| Formula | Symmetry | Theory | Plasma frequency of the Drude term [eV] |
|---|---|---|---|
| Y5Ge2O12 | C2/m | r2SCAN, from the optical spectrum | 0.93 |